SevenNet-l3i5 (machine-learned potential) gives CuIrNiAl [R3m] an elastic tensor component C44 of 36.34 GPa. PET-OMat-S (machine-learned potential) gives TaWO4 [P-421m] (remark: doubtful: it relaxed to a cell whose proportions differ from the given one's by over 8%) an elastic tensor component C44 of 62.70 GPa.